Calculated properties

Within SevenNet-0 (machine-learned potential), trigonal Mg4CdZnO6 (P-3m1, trigonal) (uniaxially strained by -1% along [11-20]) is found to have a volume of 10.3 Å³ per atom.
orthorhombic Hf3Ta (Pmm2, orthorhombic) was studied in PBEsol, where its volume equals 20.5 Å³ per atom.
In2PAs (P-4m2) was studied in PET-OMAD-S (machine-learned potential), where its volume equals 26.8 Å³ per atom.
Within SevenNet-l3i5 (machine-learned potential), tetragonal W4MnFeB4 (P4/m, tetragonal) is found to have a volume of 10.6 Å³ per atom.